Q: What does rev-vdW-DF2 give for Pt7PdGeSi7 (space group Pm) (+0.75% uniaxial strain along [001])?
A: The D(E) averaged from about 0.4 eV below to about 0.4 eV above EF is 0.279 states/eV per atom.

Q: What does RPBE give for Ta2W2S5Se3 (space group Cm) (+4.5% biaxial strain in the (100) plane)?
A: The D(E) averaged from about 0.4 eV below to about 0.4 eV above EF is 0.391 states/eV per atom.

Q: What does r²SCAN give for ordered Ta₀.₅Nb₀.₅C (space group P4/mmm)?
A: The D(E) averaged from about 0.4 eV below to about 0.4 eV above EF is 0.321 states/eV per atom.

Task: estimate the GGA-PBEsol result for FeCl₂ (space group C2/m) (ε_biax = +3% in the (001) plane, all other strains zero) (remark: not the ground state; doubtful).
Answer: D(E) averaged from about 0.4 eV below to about 0.4 eV above EF 1.022 states/eV per atom

Q: What does r²SCAN give for MoTiN₂ (space group Cc) (-0.75% (100) biaxial strain)?
A: The D(E) averaged from about 0.4 eV below to about 0.4 eV above EF is 0.397 states/eV per atom, the E_strain is 2.241 meV per atom and the mean biaxial stress (tension positive) is -4.214 GPa.

Task: estimate the GGA-PBE result for ordered Hf₀.₅Ti₀.₅Si (space group Pmc2₁) (+4.5% (001) biaxial strain).
Answer: D(E) averaged from about 0.4 eV below to about 0.4 eV above EF 0.361 states/eV per atom

Task: estimate the GGA-PBEsol result for AuScSi (space group P-6m2) (remark: doubtful).
Answer: D(E) averaged from about 0.4 eV below to about 0.4 eV above EF 0.231 states/eV per atom

Task: estimate the RPBE result for Co₆MgGe₆ (space group P6/mmm) (+3% (0001) biaxial strain).
Answer: D(E) averaged from about 0.4 eV below to about 0.4 eV above EF 0.561 states/eV per atom

Q: What does r²SCAN give for Ti₂ZrWSi₈ (space group Amm2)?
A: The D(E) averaged from about 0.4 eV below to about 0.4 eV above EF is 0.378 states/eV per atom.

Q: What does GGA-PBEsol give for AgPd6AuSn4 (space group C2/m) (-1% biaxial strain in the (001) plane)?
A: The D(E) averaged from about 0.4 eV below to about 0.4 eV above EF is 0.343 states/eV per atom, the E_strain is 1.150 meV per atom and the mean biaxial stress (tension positive) is -0.973 GPa.

Q: What does GGA-PBEsol give for NbSi5C6 (space group P3m1)?
A: The D(E) averaged from about 0.4 eV below to about 0.4 eV above EF is 0.230 states/eV per atom.

Q: What does vdW-DF-cx give for Ni₆PtIrSi₈ (space group Pm)?
A: The D(E) averaged from about 0.4 eV below to about 0.4 eV above EF is 0.277 states/eV per atom.

Task: estimate the GGA-PBEsol result for Al₆NiCu₂Ru₃ (space group Cmmm) (-3.6% axial strain along [010] at fixed cross-section).
Answer: D(E) averaged from about 0.4 eV below to about 0.4 eV above EF 0.308 states/eV per atom, E_strain 19.24 meV per atom and longitudinal stress in uniaxial tension (+) or compression (−) -13.64 GPa

Task: estimate the LDA result for VCoNiSi3 (space group R3m) (+3.6% uniaxial strain along [0001], other dimensions held).
Answer: D(E) averaged from about 0.4 eV below to about 0.4 eV above EF 0.568 states/eV per atom

Task: estimate the GGA-PBE result for ordered Zr₀.₂₅Ti₀.₇₅S₂ (space group C222).
Answer: D(E) averaged from about 0.4 eV below to about 0.4 eV above EF 0.203 states/eV per atom

Task: estimate the GGA-PBE result for Co₃Rh (space group P-6m2).
Answer: D(E) averaged from about 0.4 eV below to about 0.4 eV above EF 1.117 states/eV per atom and maximum atom-resolved spin moment 1.689 μ_B